DFT results

IrAgBi2O8 (space group P2/m), Te substituting for Bi, 1 in 4; r2SCAN+rVV10; density of states within about 0.4 eV of the Fermi level 0.408 states/eV per atom
Hf2Ta2C3N (space group Pmmm), neutral vacant C site (next to 4 Hf and 2 Ta), simulation box of 32 atoms; HSE06; density of states within about 0.4 eV of the Fermi level 0.232 states/eV per atom
Ta3W2Mo2P7 (space group P3m1); r2SCAN+rVV10; density of states within about 0.4 eV of the Fermi level 0.335 states/eV per atom
FrPbSb (space group C2/m); r2SCAN+rVV10; density of states within about 0.4 eV of the Fermi level 0.184 states/eV per atom
In3AsSb2 (space group P1), neutral Sb on the In site (next to 3 As, 2 In and 1 Sb), simulation box of 36 atoms; r2SCAN; density of states within about 0.4 eV of the Fermi level 0.386 states/eV per atom
Cu2CrSnS4 (space group P-42m); PBEsol; density of states within about 0.4 eV of the Fermi level 0.445 states/eV per atom; spin polarisation near the Fermi level 51.61 %; largest spin moment on one atom 2.787 μB
ordered Hf0.5Zr1.5N (space group Amm2), S at the N position (next to 1 Hf and 5 Zr), 1 in every 8 substituted; vdW-DF3-opt2; density of states within about 0.4 eV of the Fermi level 0.483 states/eV per atom
Nb3Ru5Co2Ag2 (space group Pm); PBEsol; density of states within about 0.4 eV of the Fermi level 0.852 states/eV per atom; spin polarisation near the Fermi level -4.74 %; largest spin moment on one atom 0.472 μB
Ca3Cu2Ga9 (space group C2/m); r2SCAN+D3(BJ); density of states within about 0.4 eV of the Fermi level 0.218 states/eV per atom
MgZrRh (space group P4/nmm), Ag at the Mg position, 1 in every 18 substituted; HSE06; density of states within about 0.4 eV of the Fermi level 0.443 states/eV per atom
V5IrGa2 (space group I4/mmm); optB88-vdW; density of states within about 0.4 eV of the Fermi level 1.218 states/eV per atom
ScPd2Ag (space group P4/mmm), Cu substituting for Ag, 1 in 8; r2SCAN; density of states within about 0.4 eV of the Fermi level 0.472 states/eV per atom